Computed values

DFT-LDA gives a neutral O vacancy (next to 6 Mg) in MgCdZnO3 (space group P-3m1) (48-atom cell) a total spin moment ms of the cell of 0.000 Bohr magnetons and a maximum site-projected spin moment of 0.000 Bohr magnetons.

PBE+rVV10L gives a neutral Ga vacancy defect (Vac_Ga) in ordered Ga₀.₂₅Al₀.₇₅N (space group P4̄3m, #215) (32-atom cell) a total spin moment ms of the cell of 3 Bohr magnetons and a maximum site-projected spin moment of 0.422 Bohr magnetons.

PBEsol+D3(BJ) gives a B dopant on a C site (B_C) in C1 O6 Si2 (space group C2, #5) (16.7% B) a total spin moment ms of the cell of 0.996 Bohr magnetons and a maximum site-projected spin moment of 0.207 Bohr magnetons.

PBEsol+U gives the neutral Cu self-interstitial (Cuᵢ) in delafossite LaCuO₂ (under -1.5% of biaxial strain in the (0001) plane (on the ordered crystal's own axes), 28-atom cell) a total spin moment ms of the cell of 1 Bohr magnetons and a maximum site-projected spin moment of 0.161 Bohr magnetons.

HSE06 hybrid DFT predicts that Hf substituting for Y (site 2 of 3) in Y3ScO6 (space group R3) (1 in 9) (remark: doubtful) has a total spin moment ms of the cell of 1 Bohr magnetons and a maximum site-projected spin moment of 0.354 Bohr magnetons.

r2SCAN meta-GGA gives a neutral Ta vacancy defect (Vac_Ta) in N3 Nb1 Ta2 (space group R32, #155) (24-atom cell) (remark: doubtful: the moment doesn't fit the electron count, so bands are partly filled on this k-mesh) a total spin moment ms of the cell of 1.268 Bohr magnetons and a maximum site-projected spin moment of 0.102 Bohr magnetons.

GGA-PBE gives a Sr dopant on a Na site (Sr_Na) in sulphohalite (Na₆S₂O₈FCl) (1 in 12) (remark: doubtful) a total spin moment ms of the cell of 0.210 Bohr magnetons and a maximum site-projected spin moment of 0.072 Bohr magnetons.

r2SCAN meta-GGA gives a P dopant on a S site (P_S) in S3 Sb1 Tl3 (space group R3m, #160) (1 in 12) a total spin moment ms of the cell of 1 Bohr magnetons and a maximum site-projected spin moment of 0.334 Bohr magnetons.